First-principles data

PBE+D3(BJ) run on BiSbI6 [R3], sheet, 2 layers finished: cleavage energy = 0.22 J/m²